Crystal	Space group	Case	Method	Result
Hf₅Ta₂C₇	C2/m	point defect B_C (site 4 of 4), site fraction 1/21	BEEF-vdW	density of states within about 0.4 eV of the Fermi level 0.226 states/eV per atom
MnRuNiGa	F4̄3m	neutral point defect Mn_Ga, 32-atom simulation cell	DFT-PBEsol	density of states within about 0.4 eV of the Fermi level 0.728 states/eV per atom; spin polarisation near the Fermi level 51.85 %; net spin moment of the cell 35.67 μB; largest spin moment on one atom 3.230 μB
9R-BaRuO3	R-3m	Zn substituting for Ru (site 2 of 2), 1 in 6	DFT-HSE06	substitution energy 0.47 eV
(112̄0) Mg₄IrPtSi₂ surface	P6̄m2	4.2-Å-thick slab	DFT-r2SCAN	mean distance to the nearest neighbour 2.545 Å; distance between the film's outermost nuclei 2.477 Å; shortest distance between two atoms 2.249 Å